First-principles data

alpha-Al2O3 (space group R-3c), Be on Al's site, charge 0, spin 1/2, about C1 symmetry, nucleus: O with 3 Al at 1.87 to 2.00 Å, with the most spin / r²SCAN on HSE06 geometries / ¹⁷O quadrupolar coupling constant C$_{Q}$ -10.8 MHz / Voronoi spin population of the atom 0.675 electrons
m-hafnium dioxide, O-site Se (Se$_{\mathrm{O}}$), charge +3, spin 1/2, on the O site with 3 Hf at a mean 2.08 Å, about C1 symmetry, nucleus: O with 4 Hf at 2.11 to 2.27 Å, 2.89 Å from the atom with the most spin / r²SCAN on HSE06 geometries (remark: this charge is never the stable one) / ¹⁷O quadrupolar coupling constant C$_{Q}$ -0.94 MHz / Voronoi spin population of the atom 0.022 electrons
rutile germanium oxide, Ge-site Co (Co$_{\mathrm{Ge}}$), charge -2, spin 3/2, about D2h symmetry, nucleus: O with 2 Ge at 1.81 Å and 1 Co at 2.01 Å, 2.01 Å from the atom with the most spin, mean of 2 alike / r²SCAN on HSE06 geometries / ¹⁷O quadrupolar coupling constant C$_{Q}$ 6.62 MHz / Voronoi spin population of the atom 0.048 electrons
monoclinic zirconium oxide (space group P2$_{1}$/c), Zr-site Ge neighboring O-site Cl (Ge$_{\mathrm{Zr}}$–Cl$_{\mathrm{O}}$), charge 0, spin 1/2, on the O site with 3 Zr at a mean 2.09 Å, about C1 symmetry, nucleus: O with 1 Ge at 1.86 Å and 3 Zr at 2.15 to 2.29 Å, 1.86 Å from the atom with the most spin / r²SCAN on HSE06 geometries (remark: this charge is never the stable one) / ¹⁷O quadrupolar coupling constant C$_{Q}$ -3.53 MHz / Voronoi spin population of the atom 0.056 electrons
MgO (space group Fm-3m), Pt on Mg's site, charge -1, spin 1/2, about D4h symmetry, nucleus: O with 5 Mg at 1.89 to 2.08 Å, 2.45 Å from the atom with the most spin, mean of 2 alike / r²SCAN on HSE06 geometries / ¹⁷O quadrupolar coupling constant C$_{Q}$ 1.02 MHz / Voronoi spin population of the atom -0.020 electrons
low quartz (silicon(IV) oxide), Cu at an interstitial site neighboring Si-site Sn (Cu$_{\mathrm{i}}$–Sn$_{\mathrm{Si}}$), charge 0, spin 1/2, about C1 symmetry, nucleus: O with 1 Si at 1.61 Å, 1 Cu at 2.05 Å and 1 Sn at 2.11 Å, 2.11 Å from the atom with the most spin / r²SCAN on HSE06 geometries (remark: this charge is never the stable one) / ¹⁷O quadrupolar coupling constant C$_{Q}$ -2.63 MHz / Voronoi spin population of the atom 0.156 electrons
ordered Hf$_{0.5}$Zr$_{0.5}$O$_{2}$ (space group Pc), Zr-site La neighboring O-site F (La$_{\mathrm{Zr}}$–F$_{\mathrm{O}}$), polar orthorhombic phase, Hf and Zr in alternate (001) planes, charge -1, spin 1/2, on the O site with 1 Hf and 2 Zr at a mean 2.11 Å, about C1 symmetry, nucleus: O with 2 Hf at 2.13 to 2.19 Å and 2 Zr at 2.14 to 2.17 Å, 2.17 Å from the atom with the most spin / r²SCAN on HSE06 geometries (remark: this charge is never the stable one) / ¹⁷O quadrupolar coupling constant C$_{Q}$ -0.90 MHz / Voronoi spin population of the atom 0.075 electrons
zircon-type ZrSiO$_{4}$, Si-site P neighboring O-site N (P$_{\mathrm{Si}}$–N$_{\mathrm{O}}$), charge +1, spin 1/2, about Cs symmetry, nucleus: O with 1 Si at 1.63 Å and 2 Zr at 2.12 to 2.32 Å, 2.82 Å from the atom with the most spin, mean of 2 alike / PBEsol on HSE06 geometries (remark: the sign means little, as η is near 1) / ¹⁷O quadrupolar coupling constant C$_{Q}$ -2.39 MHz